{"compound": "lanthanum oxide iodide", "space_group": "P4/nmm", "system": "2D form, 1L", "method": "vdW-DF-cx", "electron affinity [eV]": 3.19}
{"compound": "α-aluminum(III) oxide", "space_group": "R-3c", "system": "(0001) slab, thickness t = 6.6 Å", "method": "PBEsol+D3(BJ)", "electron affinity [eV]": 2.02, "experimental value": "Al2O3 (amorphous): electron affinity 3 eV"}
{"compound": "ferroelectric lithium metatantalate", "space_group": "R3c", "system": "(11-20) slab, thickness t = 7.8 Å", "method": "PBE0@PBE", "electron affinity [eV]": 3.01}
{"compound": "GeSc2SeTe3", "space_group": "Imm2", "system": "(100) slab, thickness t = 8.7 Å", "method": "DFT-r2SCAN", "electron affinity [eV]": 4.14}